DFT results

When the reaction AlH(CH3)Cl* → Al(CH3)Cl* + H* on Al/Rh-terminated RhAl(110) is calculated with r2SCAN+rVV10//rev-vdW-DF2 (remark: the same calculation in rev-vdW-DF2 missed its lab check; the top lies below the separated reactants or products), the forward activation barrier from the adsorbed reactant is 0.05 eV and the E_TS relative to the gas-phase reactant is -2.93 eV.
When the reaction Ga(CH3)3(g) → Ga(CH3)2* + CH3* (dissociative adsorption; Ga(CH3)2 goes to the N atom and CH3 to the Ga atom) at two bonded surface atoms (bare Ga and bare N) on bare GaN(10-10) surface (1.32 nm² cell) is calculated with r2SCAN+rVV10 (remark: this method missed its lab check on barriers; no saddle was found; the barrier from the intact adsorbed state is unknown), the E_a (relative to the path's starting point) is 0.00 eV.